| Formula | Space group | Method | Result |
|---|---|---|---|
| Ca₉Co₄O₂₄Y₃ | P1 | r2SCAN+U shifted to the HSE06 gap | refractive index at long wavelengths 2.60; electronic permittivity 6.77; refractive index at 589 nm 3.11; birefringence at long wavelengths 0.475; birefringence at 589 nm 0.801; onset of direct absorption at 1 per μm 1.54 eV |
| Cs3RhH6 | Fm-3m | r2SCAN shifted to the HSE06 gap | refractive index at long wavelengths 1.87; electronic permittivity 3.51; refractive index at 589 nm 1.92; Abbe number 24; onset of direct absorption at 1 per μm 4.87 eV; calculated onset above band gap 0.58 eV |
| BeGeN2 | Pna21 | r2SCAN shifted to the HSE06 gap | refractive index at long wavelengths 2.15; electronic permittivity 4.64; refractive index at 589 nm 2.19; birefringence at long wavelengths 0.033; birefringence at 589 nm 0.036; Abbe number 43 |
| At₂Ca₂Te | P3̄m1 | r2SCAN shifted to the HSE06 gap + spin-orbit coupling | refractive index at long wavelengths 2.25; electronic permittivity 5.05; refractive index at 589 nm 2.40; birefringence at long wavelengths 0.012; birefringence at 589 nm 0.019; onset of direct absorption at 1 per μm 3.29 eV |
| F₈Mn₂Zr | I4̄ | r2SCAN+U shifted to the HSE06 gap | refractive index at long wavelengths 1.56; electronic permittivity 2.44; refractive index at 589 nm 1.58; birefringence at long wavelengths 0.007; birefringence at 589 nm 0.008; Abbe number 67 |
| BiO₈PRb₂W | Ibca | r2SCAN shifted to the HSE06 gap | refractive index at long wavelengths 1.79; electronic permittivity 3.19; refractive index at 589 nm 1.82; birefringence at long wavelengths 0.033; birefringence at 589 nm 0.035; Abbe number 37 |
| KRbS₂SeSi | C2/m | r2SCAN+rVV10 shifted to the HSE06 gap | refractive index at long wavelengths 1.95; electronic permittivity 3.79; refractive index at 589 nm 2.00; birefringence at long wavelengths 0.133; birefringence at 589 nm 0.159; Abbe number 22 |
| C₁₅H₁₃NO | Cc | r2SCAN+rVV10 shifted to the HSE06 gap | refractive index at long wavelengths 1.86; electronic permittivity 3.46; refractive index at 589 nm 1.94; birefringence at long wavelengths 0.360; birefringence at 589 nm 0.449; Abbe number 14 |